Computed values

LAK on r²SCAN geometries predicts that a Zn atom (bonded to 4 O; 3.96 Å from the defect) at an O vacancy (charge 0; the missing O was bonded to 3 Ga; nearest metals Ga at 1.4 Å, Ga at 1.9 Å, Ga at 2.7 Å, Zn at 3.2 Å and Ga at 3.5 Å) in a-GaZnO (Ga:Zn = 2:1) (remark: such values missed their lab check; a learned potential made the glass; the sign means little, as η is near 1) has a zinc-67 quadrupolar coupling C_Q of -16.9 MHz.
LAK on r²SCAN geometries predicts that a Zn atom (bonded to 4 O at 1.92 to 2.00 Å) (the 2nd highest in coupling of 3 such) in amorphous In-Zn oxide (In:Zn = 1:5) (defect-free, quenched sample 6) (remark: such values missed their lab check; a learned potential made the glass) has a zinc-67 quadrupolar coupling C_Q of -13.0 MHz.
r2SCAN predicts that a Zn atom (bonded to 4 O; 3.13 Å from the defect) at an O vacancy holding one H (charge +1; as H on metal; the missing O was bonded to 2 In and 2 Zn; nearest metals Zn at 1.9 Å, Zn at 2.2 Å, In at 2.4 Å, In at 2.4 Å and Zn at 3.1 Å) in a-InZnO (In:Zn = 1:3) (remark: such values missed their lab check; a learned potential made the glass) has a zinc-67 quadrupolar coupling C_Q of -19.2 MHz and an EFG tensor asymmetry of 0.79.
r²SCAN with semicore states gives a Zn atom (bonded to 4 O at 1.87 to 2.14 Å) in a-GaZnO (Ga:Zn = 1:2) (defect-free, melt-quenched sample 7) (remark: such values missed their lab check; a learned potential made the glass; the sign means little, as η is near 1) a zinc-67 quadrupolar coupling C_Q of 24.9 MHz.
LAK on r²SCAN geometries gives a Zn atom (bonded to 5 O; to 4 O without the defect; 2.46 Å from the defect) at interstitial H (charge -1; as a hydroxyl; nearest metals Zn at 2.5 Å, In at 2.6 Å, In at 2.8 Å, In at 2.9 Å and In at 3.3 Å) in amorphous oxide with a metal composition of In:Ga:Zn = 10:1:1 (remark: such values missed their lab check; a learned potential made the glass; it may ionize in a larger cell; metals trap two of the electrons, and in HSE06 such forms are almost never as stable as charge +1) a zinc-67 quadrupolar coupling C_Q of -24.5 MHz.
HSE06 on r²SCAN geometries predicts that a Zn atom (bonded to 4 O and 1 H; to 4 O without the defect; 1.79 Å from the defect) at interstitial H (charge -1; as H on metal; nearest metals Zn at 1.7 Å, Zn at 1.8 Å, Zn at 2.9 Å, Zn at 2.9 Å and In at 3.1 Å) in amorphous oxide with a metal composition of In:Ga:Zn = 5:1:6 (remark: such values missed their lab check; a learned potential made the glass; usually not the lowest form at this charge) has a zinc-67 quadrupolar coupling C_Q of 17.9 MHz.
r2SCAN predicts that a Zn atom (bonded to 4 O; to 5 O without the defect; 2.50 Å from the defect) at an O vacancy with one H 4.2 Å away (charge -1; as H on metal; the missing O was bonded to 2 In, 1 Ga and 1 Zn; the metals nearest to the vacant site are In at 1.6 Å, In at 2.0 Å, Zn at 2.2 Å, Ga at 3.3 Å and Ga at 3.4 Å) in amorphous InGaZnO4 (remark: such values missed their lab check; a learned potential made the glass; metals trap two of the electrons, and in HSE06 such forms are almost never as stable as charge +1) has a zinc-67 quadrupolar coupling C_Q of 35.6 MHz and an EFG tensor asymmetry of 0.56.
r²SCAN with semicore states predicts that a Zn atom (bonded to 4 O at 2.00 to 2.18 Å) in a-GaZnO (Ga:Zn = 1:5) (defect-free, melt-quenched sample 7) (remark: such values missed their lab check; a learned potential made the glass) has a zinc-67 quadrupolar coupling C_Q of 29.0 MHz.